Simulation summary

HSE06 predicts that La on Zr's site next to Ta on Hf's site in HfZrO4 (space group Pc) (polar orthorhombic phase, Hf and Zr in alternate (001) planes, charge +1, spin 1/2, about C1 symmetry, nucleus: Hf with 7 O at 2.01 to 2.33 Å, 2.08 Å from the atom with the most spin) (remark: a lower, rearranged state exists) has a net unpaired spin inside the atomic Voronoi polyhedron of -0.012 electrons, a N_s↑ − N_s↓ in the atom's PAW sphere of -0.001 electrons, an integrated p spin density inside the atomic PAW sphere of -0.001 electrons and a d-projected spin magnetization within the atom's PAW sphere of -0.012 electrons.
DD-PBE0 on HSE06 geometries gives the Ti_Si–C_Si center in 4H-carborundum (4H polytype, charge -1, spin 1/2, on the quasi-cubic site of Si and the quasi-cubic site of Si, about C1 symmetry, nucleus: Si with 4 C at 1.83 to 1.90 Å, 3.16 Å from the atom with the most spin) a net unpaired spin inside the atomic Voronoi polyhedron of 0.013 electrons.
r²SCAN on HSE06 geometries gives substitutional vanadium on the B site in c-boron nitride (charge -1, spin 3/2, about C3v symmetry, nucleus: B with 4 N at 1.50 to 1.59 Å, 2.57 Å from the atom with the most spin, mean of 3 alike) a net unpaired spin inside the atomic Voronoi polyhedron of 0.019 electrons.
DD-PBE0 on HSE06 geometries predicts that Sc on Hf's site next to interstitial Cu in monoclinic HfO2 (space group P21/c) (charge -1, spin 1/2, about C1 symmetry, nucleus: Cu with 3 O at 1.94 to 2.27 Å, 1 Sc at 2.58 Å and 3 Hf at 2.58 to 2.75 Å, part of the defect and with the most spin) (remark: this charge is never the stable one) has a net unpaired spin inside the atomic Voronoi polyhedron of 0.260 electrons.